| compound | symmetry | method | energy of formation [eV/atom] | observed |
|---|---|---|---|---|
| orthorhombic ScMgZn10 | No. 47 | r²SCAN | -0.16 | - |
| monoclinic SrSbAs | No. 11 | r2SCAN+rVV10 | -0.89 | - |
| tetragonal Sc12Mg3Hf | No. 123 | r²SCAN | 0.05 | - |
| monoclinic MnAu4Zn | No. 12 | r²SCAN | -0.22 | - |
| Pd8AuIn2 | C2/m | r²SCAN | -0.35 | - |
| HfGa2 | Cmmm | r²SCAN | -0.50 | - |
| rhombohedral Cs2CrTe3O12 | No. 166 | r²SCAN | -1.49 | - |
| monoclinic CsFe4HC13O13 | No. 9 | r2SCAN+rVV10 | -0.73 | - |
| Rb2GeTeSe2 | C2/m | r2SCAN+rVV10 | -0.94 | - |
| hexagonal RhZnIn2 | No. 194 | r²SCAN | -0.33 | - |
| monoclinic LuBiO4 | No. 14 | r²SCAN | -2.18 | - |
| tetragonal La2Ir3ZnGa4 | No. 115 | r²SCAN | -0.71 | - |
| orthorhombic Ca2Pd2Pt | No. 71 | r²SCAN | -0.79 | - |
| monoclinic Y2MnFeGe2C | No. 8 | r²SCAN | -0.61 | - |
| monoclinic Ti2Pt3Cu2 | No. 12 | r²SCAN | -0.69 | - |
| trigonal KGaThCl6 | No. 163 | r2SCAN+rVV10 | -2.08 | - |
| orthorhombic MoIr2 | No. 63 | r²SCAN | -0.35 | - |
| Na4FeIn3O8 | R-3m | r2SCAN+U | -1.90 | - |
| monoclinic Ni13Ga5 | No. 12 | r²SCAN | -0.27 | - |
| triclinic MnGaIBr4 | No. 2 | r2SCAN+U+rVV10 | -0.96 | - |
| rhombohedral FeRh2Pd | No. 166 | r²SCAN | -0.03 | - |
| cubic CaLaPdAg | No. 216 | r²SCAN | -0.51 | - |
| monoclinic Ti7As4 | No. 12 | r²SCAN | -0.98 | - |
| triclinic Sr4Y3F17 | No. 1 | r²SCAN | -4.39 | - |
| monoclinic MnV(PO4)2 | No. 11 | r2SCAN+U | -2.43 | - |
| tetragonal V3Si | No. 121 | r²SCAN | -0.39 | V3Si (cubic, Pm-3n): formation enthalpy = -150.7 kJ/mol |
| hexagonal Zr3AuC2 | No. 194 | r²SCAN | -0.87 | - |
| orthorhombic PbVO2(SeO3)F | No. 61 | r²SCAN | -1.85 | - |
| triclinic C8H20Ga2O2 | No. 2 | r2SCAN+rVV10 | -0.23 | - |
| hexagonal Bi2Cu2Al2S3Cl8 | No. 176 | r2SCAN+rVV10 | -1.20 | - |
| triclinic Ac2AuIrO8 | No. 2 | r²SCAN | -1.86 | - |
| orthorhombic Na2YbCdSb2 | No. 26 | r2SCAN+rVV10 | -0.72 | - |